Relaxed structures from a DFT study of an O vacancy near the interface of amorphous Al2O3 on ZnO(11-20)

They can include metastable forms and reference structures, such as a clean host or a free molecule. Learned potentials proposed many of the starting structures, and made any amorphous part.

A periodic cell (Al100O277Zn128, charge +1, net moment 1 μB), relaxed in HSE06:
505
Lattice="11.2082 10.4233 0 -11.2082 10.4233 0 0 0 24.4161" pbc="T T T"
Zn -3.637 12.517 0.245
Zn 7.454 13.248 0.259
O -3.647 10.43 0.412
O -3.632 15.499 0.421
O -7.288 7.138 0.51
O 3.977 7.178 0.502
Zn -1.633 10.266 0.529
O -1.435 1.72 0.575
Zn 3.806 5.185 0.611
Zn -3.653 7.213 0.555
O 7.576 10 0.553
Zn 9.55 10.212 0.562
O -1.37 12.241 0.58
Zn 3.881 15.558 0.638
O 1.854 4.638 0.73
O -3.659 4.845 0.697
O -1.69 17.684 0.716
Zn 1.933 18.248 0.703
Zn 1.854 2.645 0.778
O -1.691 7.277 0.787
Zn 7.637 7.836 0.776
Zn 2.002 7.918 0.762
O -9.24 9.735 0.773
O 2.035 9.814 0.824
O -7.449 12.49 0.82
O 3.859 12.461 0.827
O 1.961 15.018 0.824
Zn -1.787 5.207 0.914
Zn -7.513 10.475 0.894
Zn 3.79 10.46 0.91
Zn 1.951 12.986 0.852
Zn -1.753 15.668 0.934
O -4.46 12.514 2.135
O 6.787 12.559 2.143
Zn -4.54 15.643 2.146
O 4.778 4.645 2.231
Zn -6.369 7.812 2.234
Zn -4.467 10.483 2.222
Zn -0.82 2.49 2.271
O -4.531 7.171 2.318
O 6.702 7.216 2.343
Zn 4.85 7.827 2.26
O -6.335 9.806 2.285
O -0.828 9.803 2.297
O 4.917 9.816 2.339
O 10.379 9.751 2.303
Zn -10.165 10.371 2.325
Zn 6.769 10.571 2.252
Zn -0.79 12.95 2.289
Zn -6.318 13.091 2.345
O 4.756 15.038 2.318
O 1.077 1.941 2.373
O -0.776 4.493 2.378
Zn -4.568 5.168 2.368
O 1.12 7.199 2.423
Zn -0.746 7.847 2.39
Zn 1.048 10.397 2.359
O 1.1 12.383 2.446
Zn 4.905 13.075 2.402
O -0.784 14.961 2.418
O 1.12 17.593 2.413
Zn -0.728 18.224 2.385
Zn 1.049 5.251 2.456
Zn 1.075 15.638 2.484
O -3.592 9.801 3.843
Zn -3.572 13.038 3.823
O -3.619 15.024 3.812
O -1.698 1.946 3.933
Zn 3.909 5.221 3.918
O -7.283 7.211 3.891
O 3.927 7.202 3.89
Zn -3.573 7.81 3.903
O 7.624 9.821 3.875
Zn -7.286 10.406 3.935
Zn -1.716 10.412 3.94
O -7.269 12.395 3.917
O -1.713 12.393 3.933
Zn 7.655 13.024 3.873
Zn 2.054 2.568 3.97
O -3.579 4.572 3.956
O 2.052 4.555 3.976
Zn -1.713 5.178 4.004
O -1.705 7.158 3.971
Zn 2.056 7.833 4.019
Zn 7.63 7.834 3.954
O -9.165 9.806 3.962
O 2.046 9.803 3.991
Zn 3.922 10.399 3.963
Zn 9.505 10.389 3.95
O 3.948 12.386 3.961
Zn 2.069 12.998 4.034
O 2.045 14.979 4.037
Zn -1.747 15.609 4.02
Zn 3.889 15.657 3.973
O -1.712 17.592 3.966
Zn 2.057 18.255 4.003
O 4.84 4.57 5.529
Zn -6.351 7.798 5.543
O -6.351 9.778 5.539
Zn -4.478 10.402 5.511
Zn 6.724 10.399 5.539
O -4.47 12.389 5.479
O 6.738 12.382 5.513
Zn -6.343 13.008 5.549
Zn -4.495 15.609 5.49
O 1.125 1.952 5.591
Zn -0.75 2.561 5.557
O -0.749 4.543 5.591
Zn -4.494 5.203 5.574
Zn 1.12 5.173 5.612
O -4.48 7.183 5.557
O 1.117 7.156 5.617
O 6.723 7.167 5.569
Zn -0.759 7.781 5.587
Zn 4.852 7.786 5.551
O -0.776 9.766 5.559
O 4.859 9.763 5.564
O 10.446 9.762 5.568
Zn -10.099 10.394 5.589
Zn 1.097 10.394 5.605
O 1.11 12.374 5.63
Zn -0.763 12.988 5.56
Zn 4.872 13.017 5.586
O -0.773 14.973 5.597
O 4.844 14.999 5.57
Zn 1.095 15.605 5.645
O 1.118 17.588 5.611
Zn -0.757 18.203 5.588
O 7.663 9.746 7.145
O -3.554 9.755 7.131
Zn -3.542 12.974 7.126
Zn 7.678 12.976 7.148
O -3.564 14.96 7.108
O -1.662 1.922 7.189
Zn 2.065 2.559 7.218
O -3.545 4.535 7.16
O 2.055 4.54 7.221
Zn -1.672 5.151 7.23
Zn 3.922 5.167 7.177
O -1.68 7.136 7.207
O 3.927 7.148 7.175
O -7.276 7.16 7.173
Zn -3.548 7.775 7.193
Zn 2.053 7.769 7.242
Zn 7.657 7.767 7.201
O -9.156 9.757 7.197
O 2.044 9.751 7.209
Zn -7.284 10.383 7.165
Zn -1.681 10.363 7.22
Zn 3.915 10.381 7.177
Zn 9.532 10.362 7.222
O -1.674 12.346 7.191
O -7.267 12.367 7.163
O 3.933 12.365 7.186
Zn 2.06 12.987 7.245
O 2.047 14.968 7.244
Zn -1.692 15.574 7.237
Zn 3.911 15.601 7.203
O -1.681 17.558 7.206
Zn 2.057 18.199 7.237
Zn -4.484 15.571 8.739
Zn -0.722 2.517 8.816
O -0.74 4.5 8.842
O 4.851 4.535 8.801
Zn -4.482 5.157 8.769
O -4.466 7.138 8.842
O 6.738 7.128 8.841
Zn -0.733 7.744 8.821
Zn -6.338 7.771 8.8
Zn 4.866 7.763 8.801
O -6.341 9.747 8.77
O -0.752 9.724 8.847
O 4.867 9.739 8.774
Zn -4.462 10.35 8.782
Zn 6.744 10.348 8.787
Zn -10.088 10.371 8.826
Zn 1.11 10.368 8.835
O -4.447 12.336 8.768
O 6.763 12.334 8.78
Zn -0.732 12.937 8.816
Zn -6.313 12.975 8.778
Zn 4.898 12.979 8.792
O -0.749 14.921 8.84
O 4.854 14.963 8.816
Zn -0.73 18.171 8.816
O -0.743 20.149 8.847
O 1.162 1.932 8.859
Zn 1.128 5.129 8.863
O 1.14 7.117 8.875
O 1.151 12.352 8.879
Zn 1.117 15.557 8.882
O 1.143 17.545 8.871
O -3.537 4.493 10.338
O -3.543 14.912 10.317
O -1.617 1.837 10.446
Zn 3.921 5.134 10.431
O -7.242 7.124 10.43
O -1.646 7.074 10.431
O 3.96 7.117 10.43
O -9.155 9.715 10.41
O -3.515 9.683 10.366
O 2.047 9.711 10.416
O 7.699 9.681 10.361
Zn -7.297 10.371 10.376
Zn 3.903 10.369 10.37
O -1.627 12.253 10.445
O -7.216 12.359 10.402
O 3.987 12.357 10.408
Zn -3.488 12.93 10.376
Zn 7.729 12.934 10.38
Zn 3.92 15.564 10.44
O -1.646 17.494 10.42
Zn 2.118 2.538 10.488
O 2.048 4.532 10.492
Zn -1.66 5.078 10.496
Zn -3.513 7.717 10.467
Zn 2.089 7.744 10.477
Zn 7.695 7.714 10.459
Zn 9.576 10.262 10.547
Zn 2.116 12.964 10.496
O 2.048 14.958 10.505
Zn -1.668 15.499 10.494
Zn 2.094 18.173 10.473
Zn -1.636 10.255 10.552
O -6.284 9.74 11.946
O 4.923 9.732 11.931
Zn -0.584 2.382 12.027
Zn -4.398 5.095 12.014
O 6.794 12.263 12.049
Zn -0.593 12.793 12.02
Zn -4.408 15.506 11.995
O 1.298 1.798 12.149
O -0.688 4.362 12.094
Zn -0.75 7.619 12.097
Zn -6.335 7.747 12.076
Zn 4.869 7.736 12.074
Zn -4.394 10.234 12.065
Zn 6.813 10.229 12.059
O -4.417 12.265 12.052
Zn -6.33 12.914 12.083
Zn 4.885 12.917 12.081
O -0.684 14.772 12.083
O -6.313 14.941 12.095
O 4.904 14.942 12.093
Zn -0.745 18.046 12.079
Zn 1.155 5.096 12.22
O 6.732 7.068 12.232
O -0.693 9.606 12.222
Zn -10.005 10.245 12.151
Zn 1.198 10.239 12.158
O 1.292 12.219 12.156
Zn 1.157 15.517 12.236
O 1.219 17.58 12.245
O -0.687 20.029 12.212
O -4.474 7.08 12.251
O 1.216 7.159 12.254
O -3.198 4.138 13.143
O -3.201 14.556 13.126
O -1.991 6.523 13.228
O -3.147 9.278 13.205
O 8.067 9.262 13.182
O -8.548 9.409 13.225
O 2.661 9.412 13.23
O -1.982 16.939 13.205
O 2.456 4.181 13.389
O 3.745 6.782 13.421
O -7.496 12.033 13.389
O -1.916 11.964 13.438
O 3.717 12.032 13.388
O 9.294 11.965 13.429
Al -3.461 12.88 13.445
Al 7.752 12.882 13.438
O 2.47 14.599 13.402
O 3.749 17.206 13.414
Al -7.066 10.327 13.524
Al 4.149 10.325 13.504
Al 3.993 5.023 13.596
Al -3.355 7.579 13.6
Al 7.853 7.563 13.575
Al 2.281 7.762 13.604
Al -1.553 15.253 13.637
Al 4.006 15.451 13.59
Al 2.284 18.181 13.595
Al -1.552 4.834 13.663
Al 2.165 12.831 13.745
Al 2.163 2.416 13.754
Al -1.628 9.96 13.917
Al 9.581 9.954 13.9
O 0.55 2.889 14.361
O 0.185 5.555 14.381
O 0.575 13.305 14.392
O 0.205 15.969 14.363
O -5.7 9.997 14.501
O 5.519 9.996 14.471
O -0.129 0.276 14.626
O -0.131 10.704 14.635
O -1.276 8.366 14.848
O -4.432 12.436 14.84
O 6.774 12.448 14.83
O -1.283 18.775 14.832
Al -0.831 1.963 14.855
Al -0.823 12.388 14.856
O -6.337 14.628 14.87
O 4.904 14.653 14.864
O -1.706 3.719 15.097
O 1.342 8.136 15.108
O -1.696 14.149 15.068
Al -0.085 17.499 15.145
O 1.341 18.547 15.096
Al -0.086 7.086 15.168
Al 1.243 4.352 15.321
O 7.505 7.327 15.325
Al 1.27 14.782 15.33
O -3.694 7.373 15.358
Al -4.436 10.702 15.409
Al 6.772 10.713 15.381
O 8.53 10.389 15.515
O -2.675 10.386 15.555
O 2.699 5.557 15.718
Al -10.244 9.858 15.72
Al 0.958 9.876 15.742
O 2.718 15.999 15.724
O 2.478 2.985 15.784
O -8.8 10.774 15.756
O 2.385 10.818 15.77
O 2.503 13.441 15.825
Al -5.103 13.65 15.959
Al 6.144 13.676 15.958
Al 3.728 4.164 16.273
O -4.375 4.898 16.269
O 4.957 7.718 16.329
Al -2.242 7.883 16.296
Al 3.771 14.61 16.261
O -4.389 15.283 16.25
Al -2.255 18.254 16.26
Al 6.285 6.538 16.415
Al -4.9 6.576 16.444
O -6.252 7.726 16.37
O -1.097 1.833 16.613
O -1.117 12.284 16.612
O -0.936 17.099 16.635
O -0.936 6.7 16.661
Al -1.275 3.586 16.803
Al -1.264 14.039 16.765
O 0.326 4.379 16.91
Al -8.08 11.933 16.872
Al 3.14 11.968 16.878
O 0.335 14.819 16.914
Al 3.412 6.761 16.979
O -6.605 13.136 16.976
O 4.643 13.16 16.978
Al 3.41 17.185 17.007
O -4.885 10.515 17.099
O 6.316 10.528 17.063
Al 9.427 10.625 17.075
Al -1.785 10.667 17.121
O -0.15 20.169 17.222
O -0.157 9.786 17.253
O -4.002 13.188 17.382
O 7.275 13.209 17.351
O 4.509 5.389 17.475
O 4.497 15.811 17.499
Al -6.209 9.14 17.643
Al 5 9.153 17.601
O 1.695 6.841 17.725
O -2.528 8.836 17.734
O 8.67 8.796 17.681
O 1.693 17.255 17.756
Al -3.808 4.617 17.924
O -7.279 10.517 17.884
O 3.936 10.538 17.857
Al -3.863 15.008 17.921
Al 0.15 5.952 17.984
O -4.032 6.605 18.031
Al 0.135 16.385 17.987
O -4.051 16.993 18
O -2.088 14.88 18.11
O -2.039 4.48 18.158
Al 6.998 11.717 18.21
Al -4.213 11.702 18.256
O -7.388 7.928 18.429
O 3.816 7.955 18.373
O -9.114 11.997 18.433
O 2.149 12.069 18.474
O 8.646 11.182 18.604
O -2.544 11.238 18.674
O 2.703 4.143 18.781
Al -3.647 8.103 18.906
Al 7.554 8.07 18.852
Al -0.151 9.12 18.922
O 2.722 14.633 18.933
Al -0.151 19.48 18.874
Al 4.435 4.45 18.992
Al 4.479 14.895 19.024
Al 1.282 3.041 19.053
O -0.542 7.384 19.141
Al 2.307 7.713 19.126
O 6.123 9.092 19.116
Al 1.3 13.507 19.13
O -0.578 17.77 19.131
O -5.099 9.11 19.16
Al -8.417 10.55 19.196
Al 2.83 10.59 19.194
O 6.24 14.607 19.229
Al 2.315 18.073 19.187
O -0.397 2.445 19.308
O -9.625 9.243 19.341
O 1.597 9.307 19.317
O -0.381 12.877 19.308
O -5.002 14.604 19.272
O 0.368 4.818 19.448
O 0.266 15.264 19.459
Al -1.271 3.996 19.744
Al -1.288 14.411 19.651
O 6.277 11.906 19.907
Al 9.642 11.742 20.037
O -4.923 11.91 19.959
Al -1.522 11.798 20.131
O 10.343 10.006 20.199
O -2.589 2.812 20.314
O -0.833 10.067 20.286
Al 5.728 10.249 20.416
O -2.571 13.361 20.374
O 2.146 6.698 20.464
O -3.073 7.731 20.532
O 8.111 7.653 20.48
Al -5.536 10.266 20.45
Al 6.941 13.568 20.502
O 2.17 17.035 20.521
Al 2.182 4.851 20.576
Al -1.418 6.964 20.631
O 3.928 10.289 20.634
Al -4.288 13.576 20.561
Al -1.467 17.264 20.621
O 4.059 4.734 20.707
O -7.341 10.298 20.667
Al 2.389 15.215 20.725
O 1.704 3.055 20.823
O 4.223 15.12 20.792
O -1.796 5.252 20.91
O 1.728 13.489 20.895
O -4.338 4.374 21.806
O -0.213 7.503 21.797
O -4.625 9.613 21.815
O 6.657 9.62 21.786
O -0.232 17.837 21.762
Al 10.832 10.085 21.927
O -4.523 14.788 21.869
O -1.081 1.299 21.952
Al 5.078 5.083 22.05
Al -0.322 10.186 22.029
O -9.881 10.623 22.008
O 1.427 10.614 22.045
O -0.937 11.887 22.008
O 5.412 6.814 22.113
Al 1.589 7.103 22.131
Al 7.097 7.694 22.056
Al -4.151 7.803 22.117
Al 5.287 15.494 22.124
Al 1.594 2.011 22.169
O -5.781 6.838 22.196
Al 1.711 12.397 22.22
Al 1.554 17.421 22.172
O 1.811 5.284 22.313
Al -8.146 10.1 22.337
Al 3.177 10.103 22.315
O 1.936 15.653 22.426
Al -2.599 4.958 22.507
O 2.941 8.275 22.529
O -8.388 8.245 22.582
O -8.002 11.993 22.716
O 3.385 11.981 22.664
O -2.662 16.961 22.656
O -2.853 6.765 22.865
Al -3.234 15.199 23.127
O -2.474 3.344 23.21
O -2.773 13.51 23.212
O -1.066 19.669 23.328
Al -1.099 2.339 23.389
Al -6.681 7.918 23.419
Al 4.591 7.913 23.381
O -1.002 9.276 23.388
O -5.251 11.958 23.449
Al -1.051 13.095 23.446
O 0.66 2.854 23.47
Al -0.924 7.391 23.533
O -6.757 9.77 23.534
Al -4.916 10.163 23.548
O -6.713 14.601 23.468
O 4.681 14.561 23.522
Al -0.984 17.86 23.461
O -0.903 5.318 23.553
O 4.573 9.778 23.553
Al 6.412 10.134 23.55
O 6.174 11.976 23.605
Al -6.743 12.822 23.622
Al 4.603 12.781 23.65
O 0.906 13.191 23.571
Al 0.846 5.06 23.723
O 6.463 8.181 23.722
O -0.805 14.97 23.734
Al 0.938 15.253 23.794
O 0.903 6.983 23.909
O -4.828 8.294 23.864
O 0.723 17.224 23.911
